First-principles data

According to r2SCAN+rVV10, Ba3AsP (P21/c, no. 14) has a number of electrons in occupied 5p states per Ba atom of 6.0, a barycentre of the filled part of the Ba 5p band referenced to the valence band edge Ev of -13.58 eV, a number of electrons in occupied 4s states per As atom of 1.8, a barycentre of the filled part of the As 4s band referenced to the valence band edge Ev of -8.96 eV, a number of electrons in occupied 4p states per As atom of 5.0 and a barycentre of the filled part of the As 4p band referenced to the valence band edge Ev of -1.03 eV.